First-principles data

Formula; Symmetry; Method; G-modulus [GPa]; E-modulus [GPa]
Mn₂FeSbO₆; R3; r2SCAN+U; 63; 168
Y₃SiTe₂; Immm; r2SCAN+rVV10; 42; 105
MnPd5Zn2; I4/mmm; r2SCAN; 57; 153
Zr₂MoIn; Fm3̄m; r2SCAN; 36; 100
Ti₃Sn₇O₂₀; Cmmm; r2SCAN; 104; 268
MnFe₂B₄; Immm; r2SCAN+rVV10; 173; 419
Rb₂MnF₆; P6₃mc; r2SCAN+U; 13; 32
La₃Ni₂Ge₂; Pbcm; PBEsol; 30; 81
RbN2; Immm; r2SCAN; 10; 26
Ca₇Ge₃N₂; Cmmm; r2SCAN; 39; 94
barite-type BaBeF₄; -; r2SCAN+rVV10; 22; 59
Sr₃Cr₂O₆; I4/mmm; r2SCAN+U; 70; 177
Pr₂Sm₃Sn₄; P2₁/c; r2SCAN; 30; 78
Ga₄GeSb₂Te; I4̄2m; r2SCAN+rVV10; 34; 85
Ca₂Ir₂Ge; Immm; r2SCAN; 44; 116
Zr₂MoCd; Fm3̄m; r2SCAN; 30; 83